Simulation summary

N12 predicts that a (10-10)-oriented surface of HfPd₃Al₂ (P-3m1) (3.8 Å film) has a density of states within about 0.2 eV of the Fermi level of 0.770 states/eV per atom.
LDA gives Y₄ZnGa₃ (Imm2) a density of states within about 0.2 eV of the Fermi level of 0.957 states/eV per atom.
HSEsol gives a (10-10)-oriented surface of Cu₁₁Al (P-62m) (3.8 Å film) a density of states within about 0.2 eV of the Fermi level of 0.259 states/eV per atom.
HSE06 predicts that the (11-20) surface of In2GeSTe2 (P3m1) (8.3 Å film) has a density of states within about 0.2 eV of the Fermi level of 0.224 states/eV per atom.
N12 gives the (100) surface of YZrBi (P4/nmm) (6.5 Å film) a density of states within about 0.2 eV of the Fermi level of 1.234 states/eV per atom.
HSE06 gives a (11-20)-oriented surface of NbTi₂SiC₄ (P3m1) (8.1 Å film) a density of states within about 0.2 eV of the Fermi level of 0.200 states/eV per atom.
r2SCAN+rVV10 gives a (110)-oriented surface of Sc₃CoIn₂ (P4/mmm) (6.7 Å film) a density of states within about 0.2 eV of the Fermi level of 0.682 states/eV per atom, a spin polarisation near the Fermi level of 9.35 % and a largest spin moment on one atom of 1.601 μB.
r2SCAN gives a (100)-oriented surface of MgPtGa₃ (I4mm) (3.8 Å film) a density of states within about 0.2 eV of the Fermi level of 0.437 states/eV per atom.
rev-vdW-DF2 gives a (100)-oriented surface of LaRu₂GeN (Cmcm) (7.9 Å film) a density of states within about 0.2 eV of the Fermi level of 0.751 states/eV per atom.
HISS gives a (10-10)-cut slab of Sc₃Pt₂Ga₃ (about 12 Å thick (on the ordered crystal's own axes), with Pd for the outermost Pt) (remark: doubtful) a density of states within about 0.2 eV of the Fermi level of 0.435 states/eV per atom.
HSE12 gives the (100) surface of Co2NiAl5 (I4mm) (7.9 Å film) a density of states within about 0.2 eV of the Fermi level of 0.266 states/eV per atom.
HSE06 predicts that a (100)-oriented surface of Ti₄VIr₃ (I4/mmm) (4.3 Å film) (remark: doubtful) has a density of states within about 0.2 eV of the Fermi level of 0.384 states/eV per atom.
BEEF-vdW gives a (110)-oriented surface of Sc₅PdNi₄ (P4/mmm) (8.9 Å film) a density of states within about 0.2 eV of the Fermi level of 0.719 states/eV per atom.
LDA gives a two-dimensional (2D) nanosheet of HfTaSe₂Te₂ (P2/m) (2 layers) a density of states within about 0.2 eV of the Fermi level of 0.476 states/eV per atom.
HSE12s gives Hf₅Fe₄Pd (P4/mmm) (remark: doubtful) a density of states within about 0.2 eV of the Fermi level of 0.211 states/eV per atom.
r2SCAN gives TiW2CrN2 (P4mm) a density of states within about 0.2 eV of the Fermi level of 0.326 states/eV per atom.
HSE06 gives a (001)-oriented surface of WNiSi (Pnma) (6.9 Å film) a density of states within about 0.2 eV of the Fermi level of 0.370 states/eV per atom.
PBEsol gives a (110)-oriented surface of MgCoAs (Pnma) (5.0 Å film) a density of states within about 0.2 eV of the Fermi level of 0.677 states/eV per atom, a spin polarisation near the Fermi level of -25.75 % and a largest spin moment on one atom of 0.937 μB.
rev-vdW-DF2 predicts that a (111)-oriented surface of Ti₆Al₂C (Fm-3m) (18.9 Å film) has a density of states within about 0.2 eV of the Fermi level of 1.382 states/eV per atom, a spin polarisation near the Fermi level of 0.21 % and a largest spin moment on one atom of 0.412 μB.
BLYP predicts that a (11-20)-oriented surface of Ni₃Ga₂Al (P-3m1) (8.1 Å film) has a density of states within about 0.2 eV of the Fermi level of 0.509 states/eV per atom.
vdW-DF3-opt1 predicts that the (10-11) surface of W7Ni6 (R-3m) (12.2 Å film) has a density of states within about 0.2 eV of the Fermi level of 1.009 states/eV per atom.
r2SCAN predicts that a (010)-cut slab of MnPdTe₄ (about 8 Å thick ({11-20} on the underlying hexagonal axes)) (remark: doubtful) has a density of states within about 0.2 eV of the Fermi level of 0.426 states/eV per atom and a spin polarisation near the Fermi level of 23.73 %.
r2SCAN+rVV10 gives a (110)-oriented surface of RhCo₄Al₅ (P4/mmm) (8.1 Å film) a density of states within about 0.2 eV of the Fermi level of 0.557 states/eV per atom.
PBEsol gives a (11-20)-oriented surface of SrMgZn₂Ge₂ (P-3m1) (8.6 Å film) a density of states within about 0.2 eV of the Fermi level of 0.196 states/eV per atom.